{"compound": "Nb on W's site beside N on S's site in free-standing monolayer 2H-WS2", "method": "dielectric-dependent range-separated hybrid r²SCAN", "most stable charge state for E_F at midgap [e]": -1, "maximum stable defect charge q_max [e]": 0.00, "lowest thermodynamically stable charge state [e]": -2}